formula  system  theory  remark  result
aqueous cleavage of the Si-Si bond of Si(OH)3-SiH2CH3 (a cluster model of carbon-doped silicon) by F⁻  associative pathway, 3 additional explicit waters, etchant concentration 1 mol/L  DLPNO-CCSD(T)/CBS//B3LYP-D4 plus ωB97M-V/SMD solvation  this method missed its lab check; the change with temperature is unreliable  log10(k_Eyring/s⁻¹) per bond at 80 °C with 1 mol/L etchant -0.7
silicon oxidation by aqueous H₂O₂ in the cluster approximation (Si-Si bond of SiF₃-SiH₂F)  3 additional explicit water molecules, 1 M etchant, stepwise oxidation  ωB97M-V/C-PCM//B3LYP-D4  this method missed its lab check; the change with temperature is unreliable  log10(k_Eyring/s⁻¹) per bond at 80 °C with 1 mol/L etchant 4.3
Si-O bond breaking by HF₂⁻(aq) in SiO₂ modeled as a Si(OH)₂F-OSiH₃ cluster  associative pathway, 6 additional explicit waters, etchant concentration 1 mol/L  r2SCAN-D4/SMD//B3LYP-D4  this method missed its lab check; the change with temperature is unreliable  log10(k_Eyring/s⁻¹) per bond at 80 °C with 1 mol/L etchant 6.8
Ge-Si bond breaking by HF₂⁻(aq) in SiGe modeled as a GeH₂(SiH₃)-SiH₃ cluster  extra explicit H2O: 6, etchant: 1 mol/L, pathway: direct, no adduct  PBE0-D3(BJ)/SMD//B3LYP-D4  this method missed its lab check; the change with temperature is unreliable; ωB97M-V's barriers for Ge and SiGe are far above those from measured etch rates  log10(k_Eyring/s⁻¹) per bond at 80 °C with 1 mol/L etchant -12.9
Hf–O bond cleavage in HfF₃-OHf(OH)₃ (a cluster model of HfO₂) by H₂O₂ in aqueous solution with the reagent's O–O bond left intact  3 additional explicit waters, etchant concentration 1 mol/L, via initial coordination of the entering group to the metal  LC-ωPBE-D3(BJ)/SMD//B3LYP-D4  this method missed its lab check; the change with temperature is unreliable; the metal has fewer neighbors than in many solids, so may react far more easily than its film; the metal may hold too few waters; ωB97M-V's barriers on metals are below measured ones; forms with a further bridge, which can be much lower, were left out  log10(k_Eyring/s⁻¹) per bond at 80 °C with 1 mol/L etchant 3.3
the aqueous cleavage of the In-As bond of In(OH)2(H2O)-AsH2 (a cluster model of InAs) by OH⁻  4 further explicit waters, etchant at 1 mol/L, hydrolysis  PBE0-D3(BJ)/SMD//B3LYP-D4  this method missed its lab check; the change with temperature is unreliable; the metal has fewer neighbors than in many solids, so may react far more easily than its film; the metal may hold too few waters; ωB97M-V's barriers on metals are below measured ones  log10(k_Eyring/s⁻¹) per bond at 80 °C with 1 mol/L etchant -4.1
Ge-Si bond breaking by OH⁻(aq) in SiGe modeled as a Ge(SiH₃)(OH)₂-SiH₃ cluster  associative pathway, 2 additional explicit waters, etchant concentration 1 mol/L  LC-ωPBE-D3(BJ)/SMD//B3LYP-D4  this method missed its lab check; the change with temperature is unreliable; ωB97M-V's barriers for Ge and SiGe are far above those from measured etch rates  log10(k_Eyring/s⁻¹) per bond at 80 °C with 1 mol/L etchant 0.5
HF-mediated Si–N bond cleavage in the SiF₃-N(SiH₃)₂ cluster model of SiN_x in water  1 extra explicit H2O, 1 M etchant, associative mechanism  PBE0-D3(BJ)/SMD//B3LYP-D4  this method missed its lab check; the change with temperature is unreliable; ωB97M-V's Si-N barriers are far below those from measured etch rates  log10(k_Eyring/s⁻¹) per bond at 80 °C with 1 mol/L etchant 1.6
the aqueous cleavage of the Si-O bond of Si(OH)3-OSi(OSiH3)3 (a cluster model of SiO2) by OH⁻  3 further explicit waters, etchant at 1 mol/L, associative path  r2SCAN-D4/SMD//B3LYP-D4  this method missed its lab check; the change with temperature is unreliable  log10(k_Eyring/s⁻¹) per bond at 80 °C with 1 mol/L etchant 5.0
the aqueous cleavage of the Si-O bond of Si(OH)2F-OSiH3 (a cluster model of SiO2) by OH⁻  4 further explicit waters, etchant at 1 mol/L, associative path  r2SCAN-D4/SMD//B3LYP-D4  this method missed its lab check; the change with temperature is unreliable  log10(k_Eyring/s⁻¹) per bond at 80 °C with 1 mol/L etchant 4.0
oxidation of Si(SiH₃)F₂-H at its Si-H bond by H₂O₂ with F⁻ ions in aqueous solution (cluster model of Si)  3 more explicit waters, c(etchant) = 1 mol/L, etchant preassembled, oxidation in multiple steps  LC-ωPBE-D3(BJ)/SMD//B3LYP-D4  this method missed its lab check; the change with temperature is unreliable  log10 of the per-bond transition state theory rate in s⁻¹ at 80 °C with 1 M preformed etchant complex -1.5
TaO(OH)₂–OTaO(OH)₂ + H2O (aqueous Ta–O cleavage, Ta₂O₅ cluster model)  hydrolytic cleavage in neat water with 2 additional explicit waters  ωB97M-V/C-PCM//B3LYP-D4  this method missed its lab check; the change with temperature is unreliable; rough, as its top isn't a saddle; the metal has fewer neighbors than in many solids, so may react far more easily than its film; the metal may hold too few waters; ωB97M-V's barriers on metals are below measured ones; forms with a further bridge, which can be much lower, were left out  per-bond log10 TST rate (rate in s⁻¹) in water alone at T = 80 °C 2.2; per-bond log10 TST rate (rate in s⁻¹) in water alone at T = 160 °C 4.2
the aqueous cleavage of the Sc-O bond of Sc(OH)F(H2O)-OSc(OH)2(H2O) (a cluster model of Sc2O3) by water  3 further explicit waters, in pure water, hydrolysis  PBE0-D3(BJ)/SMD//B3LYP-D4  this method missed its lab check; the change with temperature is unreliable; the metal has fewer neighbors than in many solids, so may react far more easily than its film; the metal may hold too few waters; ωB97M-V's barriers on metals are below measured ones; forms with a further bridge, which can be much lower, were left out  per-bond log10 TST rate (rate in s⁻¹) in water alone at T = 80 °C 7.8
Si-Si cleavage by HF₂⁻(aq) in SiGe modeled as the SiH₂(OH)-Si(SiH₃)₂GeH₃ cluster  associative pathway, 3 additional explicit waters, etchant concentration 1 mol/L  r2SCAN-D4/SMD//B3LYP-D4  this method missed its lab check; the change with temperature is unreliable; rough, as its top isn't a saddle  log10(k_Eyring/s⁻¹) per bond at 80 °C with 1 mol/L etchant 3.5
the aqueous cleavage of the Si-O bond of Si(OH)2F-OH by acid hydrolysis with H3O⁺  3 further explicit waters, etchant at 1 mol/L, associative path  PBE0-D3(BJ)/SMD//B3LYP-D4  this method missed its lab check; the change with temperature is unreliable; probably too high, as the hydronium must stay beside the bond  log10(k_Eyring/s⁻¹) per bond at 80 °C with 1 mol/L etchant 1.6; log10(k_Eyring/s⁻¹) per bond at 160 °C with 1 mol/L etchant 1.7
the aqueous cleavage of the Ge-Si bond of GeH2-Si on an edge of a ten-atom cage cut from silicon and capped with H, as on a (100) face, with Si elsewhere (a cluster model of SiGe) by F⁻  3 further explicit waters, etchant at 1 mol/L, direct path with no adduct  r2SCAN-D4/SMD//B3LYP-D4  this method missed its lab check; the change with temperature is unreliable; ωB97M-V's barriers for Ge and SiGe are far above those from measured etch rates  log10(k_Eyring/s⁻¹) per bond at 80 °C with 1 mol/L etchant -11.5
the aqueous cleavage of the In-N bond of InCl2(H2O)-NHIn(OH)2(H2O) (a cluster model of InN) by H3PO4  3 further explicit waters, etchant at 1 mol/L, a path on which the metal first binds the new group  LC-ωPBE-D3(BJ)/SMD//B3LYP-D4  this method missed its lab check; the change with temperature is unreliable; the metal has fewer neighbors than in many solids, so may react far more easily than its film; the metal may hold too few waters; ωB97M-V's barriers on metals are below measured ones; forms with a further bridge, which can be much lower, were left out  log10(k_Eyring/s⁻¹) per bond at 80 °C with 1 mol/L etchant 2.2; log10(k_Eyring/s⁻¹) per bond at 160 °C with 1 mol/L etchant 4.2
the aqueous cleavage of the Ge-O bond of GeH(GeH3)2-OH (a cluster model of germanium) by acid hydrolysis with H3O⁺  3 further explicit waters, etchant at 1 mol/L, associative path  PBE0-D3(BJ)/SMD//B3LYP-D4  this method missed its lab check; the change with temperature is unreliable; rough, as its top isn't a saddle  log10(k_Eyring/s⁻¹) per bond at 80 °C with 1 mol/L etchant 7.5; log10(k_Eyring/s⁻¹) per bond at 160 °C with 1 mol/L etchant 6.9
the aqueous cleavage of the In-O bond of In(OH)2(H2O)-OZn(OH)(H2O)2 (a cluster model of an oxide of In, Ga, Zn or Sn, such as IGZO or ITO) by oxalic acid  3 further explicit waters, etchant at 1 mol/L, a path on which the metal first binds the new group  r2SCAN-D4/SMD//B3LYP-D4  this method missed its lab check; the change with temperature is unreliable; the metal has fewer neighbors than in many solids, so may react far more easily than its film; the metal may hold too few waters; ωB97M-V's barriers on metals are below measured ones; forms with a further bridge, which can be much lower, were left out  log10(k_Eyring/s⁻¹) per bond at 80 °C with 1 mol/L etchant 6.4
Zn-O bond-breaking reaction between HF and Zn(OH)(H₂O)₂-OSn(OH)₃ in water (model cluster for oxides of In, Ga, Zn or Sn, including IGZO and ITO)  3 additional explicit waters, etchant concentration 1 mol/L, via initial coordination of the entering group to the metal  r2SCAN-D4/SMD//B3LYP-D4  this method missed its lab check; the change with temperature is unreliable; the metal has fewer neighbors than in many solids, so may react far more easily than its film; the metal may hold too few waters; ωB97M-V's barriers on metals are below measured ones; forms with a further bridge, which can be much lower, were left out  log10(k_Eyring/s⁻¹) per bond at 80 °C with 1 mol/L etchant 6.5
breaking of the Al-N bond in [Al(OH)₃-NH₂]⁻ (a model cluster for AlN under alkaline conditions) by HF in aqueous solution  3 additional explicit waters, etchant concentration 1 mol/L, via initial coordination of the entering group to the metal  DLPNO-CCSD(T)/CBS//B3LYP-D4 plus ωB97M-V/SMD solvation  this method missed its lab check; the change with temperature is unreliable; the metal has fewer neighbors than in many solids, so may react far more easily than its film; the metal may hold too few waters; ωB97M-V's barriers on metals are below measured ones  log10(k_Eyring/s⁻¹) per bond at 80 °C with 1 mol/L etchant 10.7
the aqueous cleavage of the Mo-O bond of MoO2(OH)-OMoO2OH (a cluster model of MoO3) by F⁻  3 further explicit waters, etchant at 1 mol/L, a path on which the metal first binds the new group  ωB97M-V/C-PCM//B3LYP-D4  this method missed its lab check; the metal has fewer neighbors than in many solids, so may react far more easily than its film; the metal may hold too few waters; ωB97M-V's barriers on metals are below measured ones; forms with a further bridge, which can be much lower, were left out  log10(k_Eyring/s⁻¹) per bond at 25 °C with 1 mol/L etchant 5.8
the aqueous cleavage of the Si-O bond of Si(OH)3-OSi(OH)F2 (a cluster model of SiO2) by HF2⁻  3 further explicit waters, etchant at 1 mol/L, associative path  LC-ωPBE-D3(BJ)/SMD//B3LYP-D4  this method missed its lab check  log10(k_Eyring/s⁻¹) per bond at 25 °C with 1 mol/L etchant 5.2
Si-Si cleavage by HF₂⁻(aq) in SiGe modeled as the Si(OH)₃-Si(SiH₃)₂GeH₃ cluster  associative pathway, 3 additional explicit waters, etchant concentration 1 mol/L  r2SCAN-D4/SMD//B3LYP-D4  this method missed its lab check; the change with temperature is unreliable  log10(k_Eyring/s⁻¹) per bond at 80 °C with 1 mol/L etchant 6.4
wet-etch step in which H₃PO₄ in water breaks the Ta-O bond of the Ta₂O₅ cluster model TaO(OH)₂-OTaO(OH)₂  6 additional explicit waters, etchant concentration 1 mol/L, via initial coordination of the entering group to the metal  LC-ωPBE-D3(BJ)/SMD//B3LYP-D4  this method missed its lab check; the change with temperature is unreliable; the metal has fewer neighbors than in many solids, so may react far more easily than its film; the metal may hold too few waters; ωB97M-V's barriers on metals are below measured ones; forms with a further bridge, which can be much lower, were left out  log10(k_Eyring/s⁻¹) per bond at 80 °C with 1 mol/L etchant 2.1; log10(k_Eyring/s⁻¹) per bond at 160 °C with 1 mol/L etchant 4.0
Si–O bond cleavage in Si(OH)F₂-OH by F⁻ in aqueous solution  associative pathway, 3 additional explicit waters, etchant concentration 1 mol/L  DLPNO-CCSD(T)/CBS//B3LYP-D4 plus ωB97M-V/SMD solvation  this method missed its lab check; the change with temperature is unreliable  log10(k_Eyring/s⁻¹) per bond at 80 °C with 1 mol/L etchant -0.1
the aqueous cleavage of the Ga-N bond of Ga(OH)F(H2O)-NHGa(OH)2(H2O) (a cluster model of GaN) by OH⁻  3 further explicit waters, etchant at 1 mol/L, hydrolysis  r2SCAN-D4/SMD//B3LYP-D4  this method missed its lab check; the change with temperature is unreliable; the metal has fewer neighbors than in many solids, so may react far more easily than its film; the metal may hold too few waters; ωB97M-V's barriers on metals are below measured ones; forms with a further bridge, which can be much lower, were left out  log10(k_Eyring/s⁻¹) per bond at 80 °C with 1 mol/L etchant 5.1
the aqueous oxidation of the Si-Ge bond of SiH2(GeH3)-GeH3 (a cluster model of SiGe) by Br2  3 further explicit waters, etchant at 1 mol/L, one-step oxidation  r2SCAN-D4/SMD//B3LYP-D4  this method missed its lab check; the change with temperature is unreliable; ωB97M-V's barriers for Ge and SiGe are far above those from measured etch rates  log10(k_Eyring/s⁻¹) per bond at 80 °C with 1 mol/L etchant 1.8
the aqueous cleavage of the Si-C bond of SiF3-CH2NH2 (a cluster model of a low-k film, as made or after a plasma) by HF  3 further explicit waters, etchant at 1 mol/L, associative path  DLPNO-CCSD(T)/CBS//B3LYP-D4 plus ωB97M-V/SMD solvation  this method missed its lab check; the change with temperature is unreliable  log10(k_Eyring/s⁻¹) per bond at 80 °C with 1 mol/L etchant -5.9
Si-O bond breaking in Si(CH₂CH₂CF₃)(CH₃)₂-OSiH₃ by water attack in aqueous solution, as a cluster model of a silylated oxide or low-k film  in neat water with 3 additional explicit waters, associative route  PBE0-D3(BJ)/SMD//B3LYP-D4  this method missed its lab check; the change with temperature is unreliable  per-bond log10 TST rate (rate in s⁻¹) in water alone at T = 80 °C -10.8; per-bond log10 TST rate (rate in s⁻¹) in water alone at T = 160 °C -8.1
aqueous cleavage of the Si-P bond of SiF3-PH2 (a cluster model of phosphorus-doped silicon) by F⁻  associative pathway, 3 additional explicit waters, etchant concentration 1 mol/L  LC-ωPBE-D3(BJ)/SMD//B3LYP-D4  this method missed its lab check; the change with temperature is unreliable  log10(k_Eyring/s⁻¹) per bond at 80 °C with 1 mol/L etchant 4.8
the aqueous oxidation of the Ge-Si bond of Ge(SiH3)(OH)2-SiH3 (a cluster model of SiGe) by H2O2  6 further explicit waters, etchant at 1 mol/L, multistep oxidation  PBE0-D3(BJ)/SMD//B3LYP-D4  this method missed its lab check; the change with temperature is unreliable; ωB97M-V's barriers for Ge and SiGe are far above those from measured etch rates  log10(k_Eyring/s⁻¹) per bond at 80 °C with 1 mol/L etchant 0.1